DFT results

Ga$_{3}$AlPAs$_{3}$ (space group Pmm2), +1.5% strain applied along the [100] axis | r²SCANh | calculated band gap 1.92 eV